Simulation summary

* reaction Ir(cod)(Cp)* + H* → Ir(cod)* + CpH* on Ir(100), cod: 1,5-cyclooctadiene: RPBE//rev-vdW-DF2 (remark: the path may rise further; only an estimate, as no saddle converged) transition-state energy relative to the separately adsorbed reactants 0.36 eV